First-principles data

Q: What does HSE06 give for a hafnium interstitial in c-Si (charge +1, spin 3/2, about Td symmetry, nucleus: Si with 4 Si at 2.35 to 2.36 Å, 6.1 Å from the atom with the most spin, mean of 24 alike) (remark: the isotropic part lacks core polarization)?
A: The ²⁹Si principal hyperfine coupling constant (smallest in magnitude) is -2.26 MHz, the intermediate-magnitude principal value of the ²⁹Si hyperfine tensor is -2.41 MHz and the ²⁹Si HF tensor principal value Aii (largest in magnitude) is -3.16 MHz.

Q: What does HSE06 give for a native carbon interstitial in 3C-CSi (3C polytype, charge +1, spin 1/2, about D2 symmetry, nucleus: Si with 4 C at 1.86 to 1.89 Å, 4.4 Å from the atom with the most spin, mean of 4 alike) (remark: the isotropic part lacks core polarization)?
A: The ²⁹Si principal hyperfine coupling constant (smallest in magnitude) is -12.5 MHz, the intermediate-magnitude principal value of the ²⁹Si hyperfine tensor is -12.8 MHz and the ²⁹Si HF tensor principal value Aii (largest in magnitude) is -17.3 MHz.

Task: estimate the HSE06 result for a phosphorus atom occupying a silicon lattice site next to a hydrogen interstitial in beta-N4Si3 [#176] (charge +1, spin 1/2, about C1 symmetry, nucleus: Si with 4 N at 1.72 to 1.78 Å, 2.7 Å from the atom with the most spin, mean of 2 alike) (remark: this charge is never the stable one; the isotropic part lacks core polarization).
Answer: ²⁹Si principal hyperfine coupling constant (smallest in magnitude) -2.04 MHz, intermediate-magnitude principal value of the ²⁹Si hyperfine tensor -2.22 MHz and ²⁹Si HF tensor principal value Aii (largest in magnitude) -3.58 MHz